DFT results

According to r2SCAN-D4/SMD//B3LYP-D4, the aqueous cleavage of the Ge-Ge bond of GeH3-GeH3 (a cluster model of germanium) by acid hydrolysis with H3O⁺ (3 further explicit waters, etchant at 1 mol/L, direct path with no adduct) (remark: this method missed its lab check) has a free energy of the pre-reaction complex with respect to the isolated reactants at 25 °C of 34.3 kJ/mol, a free-energy barrier from the separated reactants for Ge–O bond formation and Ge–Ge bond cleavage with 2 hydrogen transfers at 25 °C of 179.4 kJ/mol and a product-complex free energy at 25 °C, referenced to the free reactants of 46.3 kJ/mol. At the ωB97M-V/C-PCM//B3LYP-D4 level, the aqueous cleavage of the Si-O bond of SiF3-OSiH3 (a cluster model of SiO2) by HF2⁻ (4 further explicit waters, etchant at 1 mol/L, associative path) (remark: this method missed its lab check) shows a free energy of the pre-reaction complex with respect to the isolated reactants at 25 °C of 27.4 kJ/mol, a Gibbs free energy difference ΔG at 25 °C of transition state 1 (Si-F formation accompanied by H transfer) with respect to the sum of the isolated reactants of 29.8 kJ/mol, a relative Gibbs energy of intermediate 1 (adduct, 25 °C, separated reactants = 0) of -20.8 kJ/mol, a Gibbs energy at 25 °C of the 2nd TS (Si–F bond formation, 3 hydrogen transfers) minus that of the separated reactants of 10.0 kJ/mol, a ΔG of the second intermediate vs. separated reactants (adduct, 25 °C) of -44.3 kJ/mol and a G_rel of the 3rd TS (Si-O bond-breaking step, T = 25 °C, zero at isolated reactants) of -19.5 kJ/mol. At the ωB97M-V/SMD//B3LYP-D4 level, the aqueous cleavage of the Ge-Si bond of Ge(OH)3-SiH3 (a cluster model of SiGe) by NH2O⁻ (3 further explicit waters, etchant at 1 mol/L, associative path) (remark: this method missed its lab check) shows a free energy of the pre-reaction complex with respect to the isolated reactants at 25 °C of -12.6 kJ/mol, a ΔG‡(TS1) vs. separated reactants (Ge–O formation, 25 °C) of -2.7 kJ/mol, a relative Gibbs energy of intermediate 1 (adduct, 25 °C, separated reactants = 0) of -4.9 kJ/mol, a ΔG‡(TS2) with respect to the separated reactants for Ge–Si bond scission at 25 °C of 86.8 kJ/mol, a free energy of intermediate 2, with the bond cleaved and a new group on the centre, relative to the isolated reactants at 25 °C of 75.8 kJ/mol and a TS3 free energy referenced to the free reactants (H transfer, 25 °C) of 79.4 kJ/mol. According to ωB97M-V/SMD//B3LYP-D4, HF-induced splitting of NbO(OH)₂-ONbO(OH)₂ (Nb₂O₅ model cluster) at its Nb–O bond with H₃O⁺ as co-reactant under aqueous conditions (3 further explicit waters, etchant at 1 mol/L, its parts already together, a path on which the metal first binds the new group) (remark: this method missed its lab check; a structure keeps a stray imaginary mode; includes the metal's uptake of water; the metal may hold too few waters; forms with a further bridge, which can be much lower, were left out) has a free energy of the pre-reaction complex with respect to the isolated reactants at 25 °C of -54.1 kJ/mol. According to ωB97M-V/C-PCM//B3LYP-D4, the aqueous cleavage of the Si-Si bond of SiH2(OH)-SiH3 (a cluster model of silicon) by acid hydrolysis with H3O⁺ (3 further explicit waters, etchant at 1 mol/L, direct path with no adduct) (remark: this method missed its lab check; probably too high, as the hydronium must stay beside the bond) has a free energy of the pre-reaction complex with respect to the isolated reactants at 25 °C of 34.4 kJ/mol, a free-energy barrier from the separated reactants for Si–O bond formation and Si–Si bond cleavage with 3 hydrogen transfers at 25 °C of 170.6 kJ/mol and a product-complex free energy at 25 °C, referenced to the free reactants of -63.2 kJ/mol. At the ωB97M-V/C-PCM//B3LYP-D4 level, the cleavage by aqueous H₃PO₄ of the Sn–N bond in a Sn(OH)₃-NHSn(OH)₃ cluster modeling the oxidized surface of tin nitride (3 further explicit waters, etchant at 1 mol/L, a path on which the metal first binds the new group) (remark: this method missed its lab check; includes the metal's uptake of water; the metal may hold too few waters; forms with a further bridge, which can be much lower, were left out) shows a free energy of the pre-reaction complex with respect to the isolated reactants at 25 °C of -112.3 kJ/mol, a Gibbs free energy difference ΔG at 25 °C of transition state 1 (Sn-O formation accompanied by H transfer) with respect to the sum of the isolated reactants of -100.7 kJ/mol, a free energy at 25 °C of the intermediate with the bond unbroken and a new non-aqua ligand on the metal centre, relative to the isolated reactants of -131.3 kJ/mol and a product-complex free energy at 25 °C, referenced to the free reactants of -156.6 kJ/mol. At the ωB97M-V/SMD//B3LYP-D4 level, the aqueous cleavage of the Si-N bond of SiH(OH)2-NHSiH3 (a cluster model of silicon nitride) by OH⁻ with N(CH3)4⁺ (3 further explicit waters, etchant at 1 mol/L, its parts already together, associative path) (remark: this method missed its lab check) shows a free energy of the pre-reaction complex with respect to the isolated reactants at 25 °C of -20.0 kJ/mol, a ΔG‡(TS1) vs. separated reactants (Si–O formation, 25 °C) of 33.6 kJ/mol, a free energy ΔG of the reaction intermediate referenced to infinitely separated reactants (adduct, 25 °C) of -1.9 kJ/mol, a relative Gibbs energy of TS2 at 25 °C (Si-N cleavage and 2 H transfers, separated reactants set to zero) of 41.2 kJ/mol and a product-complex free energy at 25 °C, referenced to the free reactants of -41.0 kJ/mol. At the r2SCAN-D4/SMD//B3LYP-D4 level, the aqueous cleavage of the Si-N bond of Si(OH)2F-NHSiH3 (a cluster model of silicon nitride) by two HF (3 further explicit waters, etchant at 1 mol/L, its parts already together, associative path) (remark: this method missed its lab check) shows a free energy of the pre-reaction complex with respect to the isolated reactants at 25 °C of 13.9 kJ/mol, a ΔG‡(TS1) vs. separated reactants (Si–F formation, 25 °C) of 38.0 kJ/mol, a free energy ΔG of the reaction intermediate referenced to infinitely separated reactants (adduct, 25 °C) of -16.4 kJ/mol, a ΔG‡(TS2) with respect to the separated reactants for Si–N bond scission at 25 °C of -6.6 kJ/mol and a product-complex free energy at 25 °C, referenced to the free reactants of -64.7 kJ/mol. According to ωB97M-V/SMD//B3LYP-D4, the splitting of the silicon model compound SiH(SiH₃)₂-SiH₃ at the Si-Si bond by the OH⁻ anion in water (no further explicit waters, etchant at 1 mol/L, associative path) (remark: this method missed its lab check; with so few waters the separated reactants lie too high, so the etchant seems too reactive) has a free energy of the pre-reaction complex with respect to the isolated reactants at 25 °C of 17.6 kJ/mol, a ΔG‡(TS1) vs. separated reactants (Si–O formation, 25 °C) of 30.3 kJ/mol, a relative Gibbs energy of intermediate 1 (adduct, 25 °C, separated reactants = 0) of -20.9 kJ/mol, a ΔG(TS2, Si–Si cleavage) vs. separated reactants at 25 °C of 5.4 kJ/mol, a free energy of intermediate 2, with the bond cleaved and a new group on the centre, relative to the isolated reactants at 25 °C of -12.3 kJ/mol and a TS3 free energy referenced to the free reactants (H transfer, 25 °C) of -3.6 kJ/mol. At the LC-ωPBE-D3(BJ)/SMD//B3LYP-D4 level, the aqueous cleavage of the Si-O bond of SiH(SiH3)2-OH (a cluster model of silicon) by water (3 further explicit waters, in pure water, associative path) (remark: this method missed its lab check) shows a free energy of the pre-reaction complex with respect to the isolated reactants at 25 °C of 10.9 kJ/mol, a relative Gibbs energy of intermediate 1 (adduct, 25 °C, separated reactants = 0) of 97.4 kJ/mol, a ΔG of the second intermediate vs. separated reactants (adduct, 25 °C) of 86.9 kJ/mol, a G_rel of the 3rd TS (Si-O bond-breaking step, T = 25 °C, zero at isolated reactants) of 89.5 kJ/mol and a product-complex free energy at 25 °C, referenced to the free reactants of 11.3 kJ/mol. At the LC-ωPBE-D3(BJ)/SMD//B3LYP-D4 level, the aqueous cleavage of the Ge-O bond of Ge(GeH3)2(OH)-OGeH3 (a cluster model of germanium's native oxide) by H2O2 (keeping its O-O bond) (3 further explicit waters, etchant at 1 mol/L, associative path) (remark: this method missed its lab check) shows a free energy of the pre-reaction complex with respect to the isolated reactants at 25 °C of 16.4 kJ/mol, a relative Gibbs energy of intermediate 1 (adduct, 25 °C, separated reactants = 0) of 91.8 kJ/mol, a ΔG of the second intermediate vs. separated reactants (adduct, 25 °C) of 85.6 kJ/mol, a Gibbs free energy at 25 °C of the 3rd activated complex (Ge-O bond scission plus 2 hydrogen transfers) minus that of the isolated reactants of 89.6 kJ/mol and a product-complex free energy at 25 °C, referenced to the free reactants of 26.0 kJ/mol. At the ωB97M-V/SMD//B3LYP-D4 level, the aqueous cleavage of the Si-H bond of SiH(CH3)2-H (a cluster model of hydrogen-rich SiC or SiCO) by water (3 further explicit waters, in pure water, direct path with no adduct) (remark: this method missed its lab check) shows a free energy of the pre-reaction complex with respect to the isolated reactants at 25 °C of 21.6 kJ/mol, an activation free energy ΔG‡ for Si–H scission with Si–O bond formation and 4 H transfers at 25 °C (referenced to infinitely separated reactants) of 149.4 kJ/mol and a product-complex free energy at 25 °C, referenced to the free reactants of -56.4 kJ/mol. According to LC-ωPBE-D3(BJ)/SMD//B3LYP-D4, HF₂⁻-mediated cleavage of the Si-O bond of Si(OH)₃-OH in water (4 further explicit waters, etchant at 1 mol/L, associative path) (remark: this method missed its lab check) has a free energy of the pre-reaction complex with respect to the isolated reactants at 25 °C of 10.0 kJ/mol, a Gibbs free energy difference ΔG at 25 °C of transition state 1 (Si-F formation accompanied by H transfer) with respect to the sum of the isolated reactants of 55.1 kJ/mol, a relative Gibbs energy of intermediate 1 (adduct, 25 °C, separated reactants = 0) of 35.0 kJ/mol, a ΔG of the second intermediate vs. separated reactants (adduct, 25 °C) of 25.2 kJ/mol, a G_rel of the 3rd TS (Si-O bond-breaking step, T = 25 °C, zero at isolated reactants) of 31.3 kJ/mol and a product-complex free energy at 25 °C, referenced to the free reactants of 0.8 kJ/mol. At the PBE0-D3(BJ)/SMD//B3LYP-D4 level, the aqueous oxidation of the Ge-Si bond of GeH(SiH3)2-SiH3 (a cluster model of SiGe) by ClO⁻ (3 further explicit waters, etchant at 1 mol/L, multistep oxidation) (remark: this method missed its lab check) shows a free energy of the pre-reaction complex with respect to the isolated reactants at 25 °C of 41.3 kJ/mol, a ΔG‡(TS1) vs. separated reactants (Si–O formation, 25 °C) of 43.9 kJ/mol, a G(intermediate) − G(separated reactants) with the bond still intact at 25 °C of 40.1 kJ/mol, a Gibbs energy of the second transition state relative to the separated reactants (Ge-O forms, Ge-Si breaks and O-Cl breaks, 25 °C) of 46.2 kJ/mol and a product-complex free energy at 25 °C, referenced to the free reactants of -347.5 kJ/mol. According to r2SCAN-D4/SMD//B3LYP-D4, the aqueous cleavage of the Si-O bond of Si(C(CH3)3)(CH3)2-OSiH3 (a cluster model of a silylated oxide or low-k film) by HF (3 further explicit waters, etchant at 1 mol/L, direct path with no adduct) (remark: this method missed its lab check) has a free energy of the pre-reaction complex with respect to the isolated reactants at 25 °C of 22.7 kJ/mol, a Gibbs free energy of the transition state (Si–F formation, Si–O cleavage, 4 H transfers) relative to the separated reactants at 25 °C of 112.4 kJ/mol and a product-complex free energy at 25 °C, referenced to the free reactants of 11.0 kJ/mol. At the PBE0-D3(BJ)/SMD//B3LYP-D4 level, the aqueous cleavage of the Si-O bond of Si-OH at a corner of the cage Si4O6, whose other corners bear H (a cluster model of SiO2) by water (helped by H3PO4) (3 further explicit waters, etchant at 1 mol/L, associative path) (remark: this method missed its lab check) shows a free energy of the pre-reaction complex with respect to the isolated reactants at 25 °C of 8.1 kJ/mol, a ΔG‡(TS1) vs. separated reactants (Si–O formation, 25 °C) of 47.9 kJ/mol, a relative Gibbs energy of intermediate 1 (adduct, 25 °C, separated reactants = 0) of 34.7 kJ/mol, a ΔG(separated reactants → adduct IM3) at 25 °C of 34.9 kJ/mol, a G(TS4) − G(separated reactants) for Si-O cleavage at 25 °C of 47.6 kJ/mol and a product-complex free energy at 25 °C, referenced to the free reactants of 11.6 kJ/mol. At the PBE0-D3(BJ)/SMD//B3LYP-D4 level, F⁻-induced Hf–O bond scission in the HfO₂ model cluster Hf(OH)₃-OHf(OH)₃ in water (4 further explicit waters, etchant at 1 mol/L, a path on which the metal first binds the new group) (remark: this method missed its lab check; includes the metal's uptake of water; the metal may hold too few waters; forms with a further bridge, which can be much lower, were left out) shows a free energy of the pre-reaction complex with respect to the isolated reactants at 25 °C of -73.3 kJ/mol, a ΔG‡(TS1) vs. separated reactants (Hf–F formation, 25 °C) of -41.7 kJ/mol, a free energy at 25 °C of the intermediate with the bond unbroken and a new non-aqua ligand on the metal centre, relative to the isolated reactants of -114.2 kJ/mol, a ΔG‡(TS2) with respect to the separated reactants for Hf–O bond scission at 25 °C of -57.3 kJ/mol and a product-complex free energy at 25 °C, referenced to the free reactants of -95.7 kJ/mol. According to LC-ωPBE-D3(BJ)/SMD//B3LYP-D4, the oxidative attack of H₂O₂ together with HF on the Si–Si bond of the silicon model cluster SiHF₂-SiH₃ in water (3 further explicit waters, etchant at 1 mol/L, its parts already together, multistep oxidation) (remark: this method missed its lab check) has a free energy of the pre-reaction complex with respect to the isolated reactants at 25 °C of 21.4 kJ/mol, a free energy ΔG of the reaction intermediate referenced to infinitely separated reactants (adduct, 25 °C) of 35.4 kJ/mol, a relative free energy of TS2 with respect to the isolated reactants (2 Si-O bonds formed, Si-Si and O-O bonds broken, at 25 °C) of 74.9 kJ/mol and a product-complex free energy at 25 °C, referenced to the free reactants of -540.0 kJ/mol. At the PBE0-D3(BJ)/SMD//B3LYP-D4 level, F⁻-induced Ta–O bond scission in the Ta₂O₅ model cluster TaO(OH)₂-OTaO(OH)₂ in water (6 further explicit waters, etchant at 1 mol/L, a path on which the metal first binds the new group) (remark: this method missed its lab check; includes the metal's uptake of water; the metal may hold too few waters; forms with a further bridge, which can be much lower, were left out) shows a free energy of the pre-reaction complex with respect to the isolated reactants at 25 °C of -82.6 kJ/mol, a ΔG‡(TS1) vs. separated reactants (Ta–F formation, 25 °C) of -67.1 kJ/mol, a free-energy difference at 25 °C (first intermediate, with the bond intact and a non-water entering group attached to the metal, minus separated reactants) of -107.6 kJ/mol, a G_rel of the 2nd TS (H transfer, 25 °C, reference: reactants at infinite separation) of -77.8 kJ/mol, a Gibbs free energy of the second intermediate (bond intact, new non-water ligand on the metal) relative to the separated reactants at 25 °C of -89.5 kJ/mol and a G_rel of the 3rd TS (Ta-O bond-breaking step, T = 25 °C, zero at isolated reactants) of -63.0 kJ/mol. At the r2SCAN-D4/SMD//B3LYP-D4 level, Si-Ge bond oxidation in an aqueous medium with H₂SO₅ as the oxidizing agent (SiGe represented by a SiH(GeH₃)(OH)-GeH₃ cluster) (3 further explicit waters, etchant at 1 mol/L, its parts already together, multistep oxidation) (remark: this method missed its lab check) shows a free energy of the pre-reaction complex with respect to the isolated reactants at 25 °C of 13.4 kJ/mol, a Gibbs free energy difference ΔG at 25 °C of transition state 1 (Si-O formation accompanied by H transfer) with respect to the sum of the isolated reactants of 67.4 kJ/mol, a relative Gibbs energy of intermediate 1 (adduct, 25 °C, separated reactants = 0) of 57.3 kJ/mol, a G_rel of the 2nd TS (H transfer, 25 °C, reference: reactants at infinite separation) of 56.3 kJ/mol, a ΔG of the second intermediate vs. separated reactants (adduct, 25 °C) of 43.4 kJ/mol and a Gibbs energy of the third transition state relative to the separated reactants (Si-O forms, Ge-O forms, Si-Ge breaks, O-O breaks and H transfer, 25 °C) of 48.7 kJ/mol. According to PBE0-D3(BJ)/SMD//B3LYP-D4, the reaction of aqueous OH⁻ with Si(SiH₃)₃-Br (a cluster model of Si after halogen etching) that breaks the Si-Br bond (6 further explicit waters, etchant at 1 mol/L, direct path with no adduct) (remark: this method missed its lab check) has a free energy of the pre-reaction complex with respect to the isolated reactants at 25 °C of 32.5 kJ/mol and a product-complex free energy at 25 °C, referenced to the free reactants of -80.6 kJ/mol. At the ωB97M-V/C-PCM//B3LYP-D4 level, the aqueous cleavage of the Si-O bond of Si(C₆H₅)(OH)₂-OSiH₃ (a cluster model of a low-k film or a silane's monolayer) by HF (3 further explicit waters, etchant at 1 mol/L, associative path) (remark: this method missed its lab check) shows a free energy of the pre-reaction complex with respect to the isolated reactants at 25 °C of 15.3 kJ/mol, a ΔG‡(TS1) vs. separated reactants (Si–F formation, 25 °C) of 62.2 kJ/mol, a relative Gibbs energy of intermediate 1 (adduct, 25 °C, separated reactants = 0) of 52.6 kJ/mol, a ΔG of the second intermediate vs. separated reactants (adduct, 25 °C) of 38.9 kJ/mol, a G_rel of the 3rd TS (Si-O bond-breaking step, T = 25 °C, zero at isolated reactants) of 38.7 kJ/mol and a product-complex free energy at 25 °C, referenced to the free reactants of 7.7 kJ/mol. At the ωB97M-V/SMD//B3LYP-D4 level, aqueous acid attack by H₃O⁺ on cluster-modeled WO₃ (WO₂(OH)-OWO₂OH) with hydrolytic W-O bond rupture (4 further explicit waters, etchant at 1 mol/L, hydrolysis) (remark: this method missed its lab check; includes the metal's uptake of water; the metal may hold too few waters; forms with a further bridge, which can be much lower, were left out) shows a free energy of the pre-reaction complex with respect to the isolated reactants at 25 °C of -34.3 kJ/mol and a product-complex free energy at 25 °C, referenced to the free reactants of -9.6 kJ/mol. At the ωB97M-V/C-PCM//B3LYP-D4 level, Si–N bond cleavage in the silicon nitride cluster model Si(NHSiH₃)(NH₂)₂-NH₂ by HF with HCl in aqueous solution (3 further explicit waters, etchant at 1 mol/L, its parts already together, associative path) (remark: this method missed its lab check) shows a free energy of the pre-reaction complex with respect to the isolated reactants at 25 °C of -39.6 kJ/mol, a ΔG‡(TS1) vs. separated reactants (Si–O formation, 25 °C) of -27.4 kJ/mol, a relative Gibbs energy of intermediate 1 (adduct, 25 °C, separated reactants = 0) of -51.1 kJ/mol, a ΔG of the second intermediate vs. separated reactants (adduct, 25 °C) of -46.6 kJ/mol, a ΔG(separated reactants → adduct IM3) at 25 °C of -95.4 kJ/mol and a relative Gibbs energy of intermediate 4 (adduct, 25 °C, separated reactants taken as zero) of -93.5 kJ/mol. At the PBE0-D3(BJ)/SMD//B3LYP-D4 level, the cleavage of the Ge–Si bond by aqueous OH⁻ in the GeH₂(SiH₃)-SiH₃ cluster model of SiGe (1 further explicit water, etchant at 1 mol/L, direct path with no adduct) (remark: this method missed its lab check; with so few waters the separated reactants lie too high, so the etchant seems too reactive) shows a free energy of the pre-reaction complex with respect to the isolated reactants at 25 °C of 27.3 kJ/mol, a Gibbs free energy of the first transition state (Ge-O bond formation and Ge-Si bond cleavage) relative to the separated reactants at 25 °C of 82.5 kJ/mol, a G(intermediate) − G(separated reactants) at 25 °C (bond broken, new group on the center) of 78.7 kJ/mol, a G_rel of the 2nd TS (H transfer, 25 °C, reference: reactants at infinite separation) of 92.3 kJ/mol and a product-complex free energy at 25 °C, referenced to the free reactants of 35.5 kJ/mol. According to ωB97M-V/SMD//B3LYP-D4, the aqueous reaction SiF₃-N(SiH₃)₂ + OH⁻ (Si–N scission, SiN_x cluster model) (6 further explicit waters, etchant at 1 mol/L, associative path) (remark: this method missed its lab check) has a free energy of the pre-reaction complex with respect to the isolated reactants at 25 °C of 28.7 kJ/mol, a relative Gibbs energy of intermediate 1 (adduct, 25 °C, separated reactants = 0) of -81.5 kJ/mol, a ΔG of the second intermediate vs. separated reactants (adduct, 25 °C) of -40.8 kJ/mol, a G_rel of the 3rd TS (3 H transfers, T = 25 °C, separated reactants as reference) of -0.9 kJ/mol, a ΔG(separated reactants → adduct IM3) at 25 °C of -65.2 kJ/mol and a product-complex free energy at 25 °C, referenced to the free reactants of -98.1 kJ/mol. According to r2SCAN-D4/SMD//B3LYP-D4, the Ga-O bond-breaking step in the aqueous H₃PO₄ etching of In, Ga, Zn or Sn oxide (e.g. IGZO or ITO, modeled by the Ga(OH)₂(H₂O)-OSn(OH)₃ cluster) (3 further explicit waters, etchant at 1 mol/L, a path on which the metal first binds the new group) (remark: this method missed its lab check; includes the metal's uptake of water; the metal may hold too few waters; forms with a further bridge, which can be much lower, were left out) has a free energy of the pre-reaction complex with respect to the isolated reactants at 25 °C of -99.2 kJ/mol and a product-complex free energy at 25 °C, referenced to the free reactants of -98.8 kJ/mol. At the PBE0-D3(BJ)/SMD//B3LYP-D4 level, Ge-H bond oxidation by H₂O₂ in water (SiGe cluster model Ge(SiH₃)₂(OH)-H) (3 further explicit waters, etchant at 1 mol/L, multistep oxidation) (remark: this method missed its lab check) shows a free energy of the pre-reaction complex with respect to the isolated reactants at 25 °C of 16.6 kJ/mol, a Gibbs activation energy ΔG‡ of TS1 measured from the separate reactants (3 H transfers with formation of the Ge-O bond, 25 °C) of 97.0 kJ/mol, a free energy ΔG of the reaction intermediate referenced to infinitely separated reactants (adduct, 25 °C) of 88.5 kJ/mol, a Gibbs free energy of TS2 (H–O bond formation, Ge–H and O–O bond cleavage) relative to the separated reactants at 25 °C of 142.4 kJ/mol and a product-complex free energy at 25 °C, referenced to the free reactants of -362.1 kJ/mol. At the ωB97M-V/SMD//B3LYP-D4 level, the scission by aqueous OH⁻ of the Ti–N bond in a TiF₃-NH₂ cluster modeling the oxidized surface of titanium nitride (3 further explicit waters, etchant at 1 mol/L, hydrolysis) (remark: this method missed its lab check; includes the metal's uptake of water; the metal may hold too few waters) shows a free energy of the pre-reaction complex with respect to the isolated reactants at 25 °C of -153.2 kJ/mol, a transition-state Gibbs energy with respect to the separated reactants (Ti–N scission, 25 °C) of -124.0 kJ/mol and a product-complex free energy at 25 °C, referenced to the free reactants of -142.7 kJ/mol. According to r2SCAN-D4/SMD//B3LYP-D4, the rupture of the Si–Si bond in SiF₃-SiH₃ (a cluster representing silicon) by hydrolysis in aqueous medium with NH₃ as promoter (3 further explicit waters, etchant at 1 mol/L, associative path) (remark: this method missed its lab check) has a free energy of the pre-reaction complex with respect to the isolated reactants at 25 °C of 24.4 kJ/mol, a Gibbs activation energy ΔG‡ of TS1 measured from the separate reactants (2 H transfers with formation of the Si-O bond, 25 °C) of 25.9 kJ/mol, a relative Gibbs energy of intermediate 1 (adduct, 25 °C, separated reactants = 0) of -36.4 kJ/mol, a ΔG(TS2, Si–Si cleavage) vs. separated reactants at 25 °C of 35.5 kJ/mol, a free energy of intermediate 2, with the bond cleaved and a new group on the centre, relative to the isolated reactants at 25 °C of 18.2 kJ/mol and a G_rel of the 3rd TS (2 H transfers, T = 25 °C, separated reactants as reference) of 12.1 kJ/mol. At the ωB97M-V/C-PCM//B3LYP-D4 level, the aqueous reaction SiH(OH)₂-NHSiH₃ + H₂F₃⁻ (Si–N scission, SiN_x cluster model) (3 further explicit waters, etchant at 1 mol/L, associative path) (remark: this method missed its lab check) shows a free energy of the pre-reaction complex with respect to the isolated reactants at 25 °C of 19.2 kJ/mol, a Gibbs free energy difference ΔG at 25 °C of transition state 1 (Si-F formation accompanied by H transfer) with respect to the sum of the isolated reactants of 53.3 kJ/mol, a free energy ΔG of the reaction intermediate referenced to infinitely separated reactants (adduct, 25 °C) of -3.4 kJ/mol and a product-complex free energy at 25 °C, referenced to the free reactants of -24.4 kJ/mol. At the ωB97M-V/C-PCM//B3LYP-D4 level, the aqueous cleavage of the Al-N bond of AlCl2(H2O)-NHAl(OH)2(H2O) (a cluster model of AlN) by acid hydrolysis with H3O⁺ (3 further explicit waters, etchant at 1 mol/L, hydrolysis) (remark: this method missed its lab check; includes the metal's uptake of water; the metal may hold too few waters; forms with a further bridge, which can be much lower, were left out) shows a free energy of the pre-reaction complex with respect to the isolated reactants at 25 °C of -17.7 kJ/mol, a transition-state Gibbs energy with respect to the separated reactants (Al–N scission, 25 °C) of 4.8 kJ/mol and a product-complex free energy at 25 °C, referenced to the free reactants of -91.0 kJ/mol.